Calculated properties

| compound | space group | case | theory | result |
|---|---|---|---|---|
| CrB₄ | Immm, #71 | (010) biaxial strain, ε = +3% | PBEsol | maximum distance from B to its first-shell neighbors 1.855 Å; strain perpendicular to the (010) plane -0.904 % |
| ScAlB₂N₄ | Pm, #6 | -1% uniaxial strain parallel to [001] | PBEsol | maximum distance from B to its first-shell neighbors 1.726 Å; average transverse strain 0.347 % |
| MoFe2B4 | Immm | - | PBEsol | maximum distance from B to its first-shell neighbors 2.063 Å |
| B₆N₅P | Cm, #8 | (001) biaxial strain, ε = -0.8% | rev-vdW-DF2 | maximum distance from B to its first-shell neighbors 1.467 Å; strain perpendicular to the (001) plane 1.235 % |